Computed values

Crystal	Symmetry	Functional	Remark	Result
Al$_{2}$Sn	Fm-3m	MACE-MPA-0 (machine-learned potential)	doubtful: the cell is unstable against strain in DFT	second-order elastic constant C$_{11}$ 26.44 GPa; second-order elastic constant C$_{12}$ 49.44 GPa; second-order elastic constant C$_{44}$ -22.20 GPa
In4SbN3	P-43m	revTPSS	-	calculated E$_{gap}$ 0.00 eV